r2SCAN+U predicts that Cu<sub>2</sub>Mn<sub>3</sub>Sn(PO<sub>4</sub>)<sub>6</sub> [P1] has a bulk over shear modulus of 2.64, a longitudinal sound speed of 6.99 km/s, a transverse sound speed of 3.50 km/s, a mean sound speed of 3.93 km/s, a Debye temperature of 511 K and a minimum lattice thermal conductivity of 1.5 W/(m K).
r2SCAN meta-GGA gives copper diphosphide [Pna2<sub>1</sub>] a resistivity times mean free path along worst axis of 32.4 ×10⁻¹⁶ Ω m².
r2SCAN meta-GGA predicts that CoPd<sub>3</sub>In<sub>2</sub>Se<sub>6</sub> [P-3m1] has a permittivity at 633 nm (ε1) of 1.5 and a permittivity at 633 nm (ε2) of 21.
r2SCAN meta-GGA predicts that Li<sub>3</sub>VO<sub>4</sub>·6H<sub>2</sub>O [R3] has an elastic constant (C11) of 66.7 GPa, an elastic constant (C12) of 37.1 GPa, an elastic constant (C13) of 29.4 GPa, an elastic constant (C33) of 65.8 GPa, an elastic constant (C44) of 12.8 GPa and an elastic constant (C14) of 2.1 GPa.